First-principles data

amorphous SiO2 bearing 2.1 trimethylsiloxy (OSiMe3) groups and 2.1 OH per nm², surface Si atom (bonded to O and 2 C, and to O of the adsorbate; 1.5 Å below the adsorbate-free surface's top heavy atom) beside reacted 2,2,6,6-tetramethyl-3,5-heptanedione (enol) (turned into C12H23O2 (with CH3 from the slab, on Si)), coverage 0.69 per nm² by r2SCAN ΔSCF on r2SCAN+rVV10 geometries (remark: its lab check passed, but had no case like this; one small patch, and a learned potential made the glass; the surface is metastable, as it has a lower form; other products may be lower) → binding energy Eb of the silicon 2p3/2 level with respect to the vacuum level of the surface without adsorbates (calibrated to one measured line) 106.23 eV, ΔBE(Si 2p3/2) vs. the substrate peak -2.15 eV, Si 2p3/2 initial-state shift vs. the substrate line -1.78 eV, ΔBE_final(Si 2p3/2) vs. substrate peak -0.37 eV